DFT-HSE06 run on interstitial O near the amorphous-SiO2-on-amorphous-InGaZnO4 interface (model 2), 5.1 Å into the amorphous SiO2 from interface 1, bonded to 2 Si at charge 0 (remark: one site in one model; shallow levels aren't counted; the defect moves or rebonds away from this site) finished: stable defect charge from VBM to CBM of amorphous InGaZnO4 = 0.00 e
TASK run on carbon substituting for aluminum near the interface of amorphous Al2O3 on amorphous InGaZnO4, interface 2, depth 0.1 Å into a-Al2O3, 4 oxygen neighbors (remark: one site in one model; shallow levels aren't counted; includes a wider rearrangement of the stack) finished: stable defect charge from VBM to CBM of amorphous InGaZnO4 = 1 e